Computed values

Within r2SCAN+rVV10, P63/mmc MoS2(0001) on R-3m GeSb2Te4(0001) is found to have a W_sep of 0.277 J m-2, a shortest interfacial contact distance of 3.53 Å and an interface dipole of 0.148 eV.
cubic ZnSe (110) covered by cubic GaAs (110) was studied in r2SCAN+rVV10, where its W_sep equals 1.35 J m-2, its shortest interfacial contact distance equals 2.40 Å and its interface dipole equals 0.00818 eV.
Within r2SCAN+rVV10, orthorhombic Sr3Sn2O7 (100) covered by cubic NaCl (100) is found to have a W_sep of 0.923 J m-2, a shortest interfacial contact distance of 2.35 Å and an interface dipole of 1.18 eV.
Within r2SCAN+rVV10, monoclinic Zn3Mo2O9 (001) covered by trigonal La2O3 (0001) is found to have a W_sep of 1.58 J m-2, a shortest interfacial contact distance of 1.88 Å and an interface dipole of -1.12 eV.
Within r2SCAN+rVV10, an Os (0001)/Mo2N (100) stack is found to have a W_sep of 4.44 J m-2, a W_ad (capped at 2γ_metal) of 4.44 J m-2, a contact angle (CA) of 77.5 deg and a film–substrate separation of 2.24 Å.
Within r2SCAN+rVV10, orthorhombic PdP2O6 (210) covered by rhombohedral GeSb2Te4 (0001) is found to have a W_sep of 0.718 J m-2, a shortest interfacial contact distance of 2.66 Å and an interface dipole of -2.39 eV.
Within r2SCAN+rVV10, cubic Si (110) covered by α-SrTa2O6 (001) is found to have a W_sep of 1.34 J m-2, a shortest interfacial contact distance of 1.75 Å and an interface dipole of -1.99 eV.
Within r2SCAN+rVV10, trirutile MgSb2O6 (101) covered by tetragonal Ti5Se4 (100) (remark: this method failed a lab check: work of separation) is found to have a W_sep of 1.98 J m-2.
tetragonal ZrO2 (100) covered by B2 TbMg (100) was studied in r2SCAN+rVV10 (remark: this method failed a lab check: work of separation), where its W_sep equals 1.88 J m-2.
Within r2SCAN+rVV10, P63/mmc Ta2GaC(0001) on P63mc AlN(11-20), fit 3 (remark: this method failed a lab check: work of separation) is found to have a W_sep of 2.76 J m-2.
cubic KCl (100) covered by B2 HoRh (110) was studied in r2SCAN+rVV10 (remark: this method failed a lab check: work of separation), where its W_sep equals 0.465 J m-2.
Within r2SCAN+rVV10, antifluorite Na2Te (110) covered by cubic Li2Te (110), coincidence cell 3 is found to have a W_sep of 0.324 J m-2, a shortest interfacial contact distance of 2.82 Å and an interface dipole of 0.219 eV.
Within r2SCAN+rVV10, hexagonal CdS (11-20) covered by trigonal MgCl2 (0001) is found to have a W_sep of 0.159 J m-2, a shortest interfacial contact distance of 3.38 Å and an interface dipole of -0.111 eV.
P42/nmc ZrO2(100) on R-3c Cr2O3(01-12), fit 2 was studied in r2SCAN+rVV10, where its W_sep equals 2.14 J m-2, its shortest interfacial contact distance equals 1.94 Å and its interface dipole equals -0.858 eV.
cubic C (100) covered by orthorhombic ScAlN2 (010) [wurtzite (10-10)] was studied in r2SCAN+rVV10, where its W_sep equals 2.75 J m-2, its shortest interfacial contact distance equals 1.52 Å and its interface dipole equals -3.43 eV.
Within r2SCAN+rVV10, hexagonal Pd2Si (0001) covered by cubic LaB6 (111) is found to have a W_sep of 2.13 J m-2, a shortest interfacial contact distance of 2.17 Å and a work function difference (LaB6 minus Pd2Si) of -0.453 eV.